Simulation summary

In diffusion along the Σ3 (111)[1-10] symmetric tilt grain boundary in fcc Cu by RPBE (remark: the same calculation in r2SCAN missed its lab check) → segregation energy relative to the most stable site in bulk Cu (negative = favourable) 0.01 eV